{"compound": "monoclinic HfO2", "space_group": "P2_1/c", "system": "Ba_{Hf}-Ca_{Hf}", "method": "DFT-HSE06", "total spin moment for q = -4 [Bohr magnetons]": 0}